First-principles data

When Fe3Ag3Au2 in P4/mmm, No. 123 (double counting: fixed, bands: r2scan, kelvin: 600) is calculated with r2SCAN+DMFT at 600 K with a fixed double counting, paramagnetic, with an assumed rate for phonons, the paramagnetic-state electrical resistivity at 600 K from dynamical mean-field theory is 61 uOhm cm and the DMFT thermopower in the paramagnetic state at 600 K is 0.0 μV/K. When Mg2MnPd3Te3 in Imm2, No. 44 (double counting: fixed, bands: r2scan, kelvin: 600) is calculated with r2SCAN+DMFT at 600 K with no U on the anions and a fixed double counting, paramagnetic, with an assumed rate for phonons (remark: with mostly assumed scattering), the paramagnetic-state electrical resistivity at 600 K from dynamical mean-field theory is 1172 uOhm cm and the DMFT thermopower in the paramagnetic state at 600 K is 73 μV/K. We ran PBEsol+DMFT at 600 K, paramagnetic, with an assumed rate for phonons on V4O5 in I4/m (double counting: following, bands: pbesol, kelvin: 600) and found that its paramagnetic-state electrical resistivity at 600 K from dynamical mean-field theory is 314 uOhm cm and its DMFT thermopower in the paramagnetic state at 600 K is 43 μV/K. When TiMnGe in P-62m, No. 189 (double counting: fixed, bands: r2scan, kelvin: 600) is calculated with r2SCAN+DMFT at 600 K with a fixed double counting, paramagnetic, with an assumed rate for phonons (remark: with mostly assumed scattering), the paramagnetic-state electrical resistivity at 600 K from dynamical mean-field theory is 192 uOhm cm and the DMFT thermopower in the paramagnetic state at 600 K is -16 μV/K. When MnGe5Te6Se in R3m, No. 160 (u: 8.5, double counting: fixed, bands: r2scan, kelvin: 600) is calculated with r2SCAN+DMFT at 600 K with U = 8.5 eV and a fixed double counting, paramagnetic, with an assumed rate for phonons (remark: with mostly assumed scattering), the paramagnetic-state electrical resistivity at 600 K from dynamical mean-field theory is 172 uOhm cm and the DMFT thermopower in the paramagnetic state at 600 K is 25 μV/K. We ran r2SCAN+DMFT at 600 K, paramagnetic, with an assumed rate for phonons on spinel LiV2O4 (double counting: following, bands: r2scan, kelvin: 600) and found that its paramagnetic-state electrical resistivity at 600 K from dynamical mean-field theory is 367 uOhm cm. When LiMn3Ge2Te6 in C2/m (double counting: following, bands: r2scan, kelvin: 600) is calculated with r2SCAN+DMFT at 600 K, paramagnetic, with an assumed rate for phonons, the paramagnetic-state electrical resistivity at 600 K from dynamical mean-field theory is 237 uOhm cm and the DMFT thermopower in the paramagnetic state at 600 K is 24 μV/K. When orthorhombic perovskite SrRuO3 (double counting: fixed, bands: r2scan, kelvin: 600) is calculated with r2SCAN+DMFT at 600 K with a fixed double counting, paramagnetic, with an assumed rate for phonons, the paramagnetic-state electrical resistivity at 600 K from dynamical mean-field theory is 191 uOhm cm. We ran r2SCAN+DMFT at 600 K with J = 1.2 eV and a fixed double counting, paramagnetic, with an assumed rate for phonons on L12 CoPt3 (j: 1.2, double counting: fixed, bands: r2scan, kelvin: 600) (remark: with mostly assumed scattering) and found that its paramagnetic-state electrical resistivity at 600 K from dynamical mean-field theory is 32 uOhm cm and its DMFT thermopower in the paramagnetic state at 600 K is 4 μV/K. We ran r2SCAN+DMFT at 600 K with J = 1.1 eV and a fixed double counting, paramagnetic, with an assumed rate for phonons on SrMn2GaAs3 in R3m, No. 160 (j: 1.1, double counting: fixed, bands: r2scan, kelvin: 600) (remark: with mostly assumed scattering) and found that its paramagnetic-state electrical resistivity at 600 K from dynamical mean-field theory is 693 uOhm cm. We ran r2SCAN+DMFT at 600 K with J = 1 eV and a fixed double counting, paramagnetic, with an assumed rate for phonons on MnFe3Si4 in R3, No. 146 (j: 1.0, double counting: fixed, bands: r2scan, kelvin: 600) and found that its paramagnetic-state electrical resistivity at 600 K from dynamical mean-field theory is 337 uOhm cm. We ran r2SCAN+DMFT at 600 K with J = 0.95 eV and a fixed double counting, paramagnetic, with an assumed rate for phonons on Fe2VSi in Fm-3m (j: 0.95, double counting: fixed, bands: r2scan, kelvin: 600) and found that its paramagnetic-state electrical resistivity at 600 K from dynamical mean-field theory is 122 uOhm cm. When KFe2P2 in I4/mmm, No. 139 (j: 1.2, double counting: fixed, bands: r2scan, kelvin: 600) is calculated with r2SCAN+DMFT at 600 K with J = 1.2 eV and a fixed double counting, paramagnetic, with an assumed rate for phonons, the paramagnetic-state electrical resistivity at 600 K from dynamical mean-field theory is 224 uOhm cm. We ran r2SCAN+DMFT at 600 K, paramagnetic, with an assumed rate for phonons on NaRuO2 in Fd-3m, No. 227 (double counting: following, bands: r2scan, kelvin: 600) and found that its paramagnetic-state electrical resistivity at 600 K from dynamical mean-field theory is 1142 uOhm cm. When CuNi2O4 in Fd-3m (double counting: fixed, bands: r2scan, kelvin: 600) is calculated with r2SCAN+DMFT at 600 K with a fixed double counting, paramagnetic, with an assumed rate for phonons, the paramagnetic-state electrical resistivity at 600 K from dynamical mean-field theory is 169 uOhm cm. We ran r2SCAN+DMFT at 600 K with a fixed double counting, paramagnetic, with an assumed rate for phonons on Ba3Ti3H2O7 in P4/mmm, No. 123 (double counting: fixed, bands: r2scan, kelvin: 600) (remark: with mostly assumed scattering) and found that its paramagnetic-state electrical resistivity at 600 K from dynamical mean-field theory is 223 uOhm cm. When Fe3Co2NiSi2 in P-4m2 (double counting: fixed, bands: pbesol, kelvin: 600) is calculated with PBEsol+DMFT at 600 K with a fixed double counting, paramagnetic, with an assumed rate for phonons, the paramagnetic-state electrical resistivity at 600 K from dynamical mean-field theory is 162 uOhm cm and the DMFT thermopower in the paramagnetic state at 600 K is -27 μV/K.